When C8H9NO6 (Pc) is calculated with r²SCAN+rVV10, the average electron effective mass is 5.90 m₀.

When the lanthanum gold oxide LaAuO$_{2}$ (P6$_{3}$/mmc, No. 194) is calculated with r²SCAN shifted to the HSE06 gap, the n$_{o}$(589 nm) is 2.25 and the refractive index at 589 nm for light polarized along c is 2.18.